Ti₂YBaO₆ (space group P4/mmm) by TASK -> computed bandgap 0.00 eV
Al₁₀RhCuNi₈ (space group I4/mmm), (001) biaxial strain, ε_∥ = +4.5%, ε_⊥ = 0 by PET-OMat-S (machine-learned potential) -> E_strain 45.87 meV/atom, half-trace of the in-plane stress tensor (compression negative) 11.98 GPa
ordered Pt₂Ge₀.₅Si₀.₅ (space group P4/mmm) by r2SCAN meta-GGA -> computed bandgap 0.00 eV
SbInF₆ (space group R3̄) by r2SCAN meta-GGA (remark: doubtful) -> harmonic mean of the directional hole effective masses 1.715 m₀
TlMnNb₆ (space group Pm3̄) by DFT (PBEsol) (remark: without LO-TO splitting) -> highest optical phonon frequency at Γ 280 cm-1
C₂H₉N₄O₄Bi (space group Cc) by DFT-LDA (remark: doubtful: it includes the strain energy of another functional's geometry) -> ΔE_f -0.84 eV atom⁻¹
MgPb₄S₃Se₂ (space group I4mm), under +4.5% shear between [100] and [001] by r2SCAN meta-GGA (remark: doubtful: the cells may differ in a second way, such as a distortion that only some of them made, so their differences needn't come from the stated change) -> computed bandgap 0.92 eV
TiSc₂MgO (space group P4/mmm) by DFT-LDA (remark: doubtful: it includes the strain energy of another functional's geometry) -> ΔE_f -1.33 eV atom⁻¹